Co on the Si site at the (101) twin boundary in MnP-type NiSi (substituting on the most compressed Si site, one solute atom per 1.01 nm²) was studied in r²SCAN (remark: not checked against measurements), where its segregation energy relative to a substitutional site in bulk NiSi (negative = favorable segregation) equals 0.58 eV.